| Compound | Symmetry | Functional | Calculated band gap [eV] |
|---|---|---|---|
| CrPSe₂S₂ | C2/m, no. 12 | HSE06 | 1.95 |
| C₁₀H₁₄Cl₄ | P2₁, no. 4 | HSE06 | 6.00 |